DFT results

Within PBEsol on HSE06 geometries, Rh_i in wurtzite GaN (charge +2, spin 1/2, about Cs symmetry, nucleus: Ga with 4 N at 1.92 to 1.96 Å, 3.88 Å from the atom with the most spin) (remark: the isotropic part lacks core polarization) is found to have an isotropic hyperfine parameter a(⁶⁹Ga) of 48.6 MHz and an anisotropic part (A∥ − a_iso)/2 of the ⁶⁹Ga hyperfine interaction of 4.80 MHz.